Computed values

crystal, space group, case, theory, remark, result
CaIn2Ir4Ge4, -, "(001) film, about 13 Å thick (on the ordered crystal's own axes), with Pb for the outermost Ge", vdW-DF3-opt1, -, density of states N(E) averaged over approximately EF ± 0.2 eV 0.415 states/eV per atom
VCr2, Cmcm, "(010) surface, 6.1 Å film", r²SCAN, -, density of states N(E) averaged over approximately EF ± 0.2 eV 1.012 states/eV per atom
TaGe2, P6222, -, r²SCAN, -, density of states N(E) averaged over approximately EF ± 0.2 eV 0.342 states/eV per atom
BiTeSe4, P2/m, -, mTASK, -, density of states N(E) averaged over approximately EF ± 0.2 eV 0.519 states/eV per atom
Au2Ag8In, C2/m, "(100) surface, 14.2 Å film", AM05, -, density of states N(E) averaged over approximately EF ± 0.2 eV 0.267 states/eV per atom
Au-Ag-Zn compound Au8AgZn6, R-3, "(10-11) surface, 11.9 Å thick", r²SCAN, -, density of states N(E) averaged over approximately EF ± 0.2 eV 0.271 states/eV per atom
Ta2W2C3Si, C2/m, "(010) surface, 4.6 Å film", TM, -, density of states N(E) averaged over approximately EF ± 0.2 eV 0.532 states/eV per atom
Ta-Nb compound TaNb9, P4/mmm, -, r²SCAN, -, density of states N(E) averaged over approximately EF ± 0.2 eV 1.470 states/eV per atom
TaCo2Ni, I-4m2, -, GGA-PBEsol, -, density of states N(E) averaged over approximately EF ± 0.2 eV 0.818 states/eV per atom; Fermi-surface average of vF 2.313 10⁵ m/s; spin polarization near the Fermi level -45.86 %; shear modulus (VRH average) 116.9 GPa; Hill-averaged Young's modulus 303.6 GPa; c11 342.6 GPa
Zr4RuRh, P4/mmm, -, GGA-PBEsol, -, density of states N(E) averaged over approximately EF ± 0.2 eV 0.790 states/eV per atom; shear modulus (VRH average) 64.45 GPa; Hill-averaged Young's modulus 168.9 GPa; c11 256.6 GPa; c12 106.9 GPa; c13 103.5 GPa
palladium nickel phosphide (PdNiP), -, "(100) film, slab thickness of about 14 Å, indexed in the ordered cell, Ni atoms nearest the surface replaced with Pt", optB88-vdW, -, density of states N(E) averaged over approximately EF ± 0.2 eV 0.418 states/eV per atom
La-Ag-Zn compound La3Ag2Zn, P4/mmm, "(1 1 0) surface, 7.9 Å thick", r²SCAN, -, density of states N(E) averaged over approximately EF ± 0.2 eV 0.990 states/eV per atom
Y-Cu-Ga compound Y2CuGa, Fm-3m, "(1 1 0) surface, 12.3 Å thick", LDA, doubtful, density of states N(E) averaged over approximately EF ± 0.2 eV 0.759 states/eV per atom
Pt-Cu-Al compound PtCu2Al, F-43m, "(1 1 0) surface, 4.2 Å thick", GGA-PBEsol, doubtful, density of states N(E) averaged over approximately EF ± 0.2 eV 0.395 states/eV per atom
Pd-Ag-Ga compound Pd2AgGa, P4/mmm, "(1 1 0) surface, 4.1 Å thick", LDA, doubtful, density of states N(E) averaged over approximately EF ± 0.2 eV 0.484 states/eV per atom
Sr-Ca compound Sr3Ca5, R-3m, "(11-20) surface, 10.0 Å thick", GGA-PBEsol, doubtful, density of states N(E) averaged over approximately EF ± 0.2 eV 1.598 states/eV per atom
Nb-Co compound Nb8Co, I4/mmm, "(1 0 0) surface, 19.2 Å thick", HSE, -, density of states N(E) averaged over approximately EF ± 0.2 eV 0.723 states/eV per atom
Pt-Cu-In compound Pt2CuIn, I4/mmm, "(1 0 0) surface, 4.0 Å thick", GGA-PBEsol, doubtful, density of states N(E) averaged over approximately EF ± 0.2 eV 0.526 states/eV per atom
Co-Pt-Ni-Al compound Co2Pt2NiAl, -, "(110) film, about 8 Å thick, with copper in place of the outermost aluminum", HSE, -, density of states N(E) averaged over approximately EF ± 0.2 eV 0.300 states/eV per atom; spin polarization near the Fermi level -21.76 %; largest local spin magnetic moment μ_spin 2.538 Bohr magnetons
Ca-Pd-Au compound Ca3Pd2Au, -, "(110) film, about 7 Å thick, with copper in place of the outermost gold", r²SCAN, -, density of states N(E) averaged over approximately EF ± 0.2 eV 0.314 states/eV per atom
LaRuGe, P4/nmm, -, r2SCAN+SOC, -, density of states N(E) averaged over approximately EF ± 0.2 eV 0.757 states/eV per atom
Co-Pt compound Co5Pt4, -, "(110) film, parent-cubic {100} orientation, thickness of about 11 Å, with replacement of the outermost cobalt by copper", GGA-PBEsol, -, density of states N(E) averaged over approximately EF ± 0.2 eV 1.003 states/eV per atom; spin polarization near the Fermi level -54.84 %; largest local spin magnetic moment μ_spin 1.904 Bohr magnetons
La2ZnIn, P4/mmm, "(110) surface, 10.6 Å film", HSE12, "doubtful: the cells may differ in a second way, such as a distortion that only some of them made, so their differences needn't come from the stated change", density of states N(E) averaged over approximately EF ± 0.2 eV 0.553 states/eV per atom
Y-Au-Bi compound YAuBi2, P4/nmm, "(1 0 0) surface, 9.2 Å thick", r²SCAN, doubtful, density of states N(E) averaged over approximately EF ± 0.2 eV 0.492 states/eV per atom
yttrium carbide (Y3C), R-3m, "(11-20) surface, 7.1 Å thick", rMS-RPBEl, -, density of states N(E) averaged over approximately EF ± 0.2 eV 0.930 states/eV per atom
In5N3P2, R3m, -, optPBE-vdW, -, density of states N(E) averaged over approximately EF ± 0.2 eV 0.076 states/eV per atom
Cs2Rh2NiS4, -, "(110) film, about 8 Å thick (on the ordered crystal's own axes), with O for the outermost S", HSE, -, density of states N(E) averaged over approximately EF ± 0.2 eV 0.155 states/eV per atom; spin polarization near the Fermi level 20.91 %; largest local spin magnetic moment μ_spin 0.610 Bohr magnetons
hafnium copper silicide (HfCuSi2), -, "(100) film, slab thickness of about 7 Å", GGA-PBEsol, -, density of states N(E) averaged over approximately EF ± 0.2 eV 0.576 states/eV per atom
V-Pd compound VPd2, -, "(100) film, slab thickness of about 12 Å", vdW-DF2, -, density of states N(E) averaged over approximately EF ± 0.2 eV 0.979 states/eV per atom
Ta-Pt-Ni compound Ta4PtNi, -, "(101) film, slab thickness of about 8 Å", GGA-PBEsol, -, density of states N(E) averaged over approximately EF ± 0.2 eV 0.947 states/eV per atom
Cr-Mn compound Cr5Mn, -, "(100) film, parent-cubic {100} orientation, thickness of about 13 Å, with replacement of the outermost chromium by titanium", GGA-PBEsol, -, density of states N(E) averaged over approximately EF ± 0.2 eV 1.089 states/eV per atom; largest local spin magnetic moment μ_spin 0.192 Bohr magnetons; spin polarization near the Fermi level -2.30 %
niobium iron selenide (NbFeSe2), P21/c, "sheet, number of layers: 1", rVV10, -, density of states N(E) averaged over approximately EF ± 0.2 eV 0.505 states/eV per atom; spin polarization near the Fermi level -3.47 %; largest local spin magnetic moment μ_spin 2.039 Bohr magnetons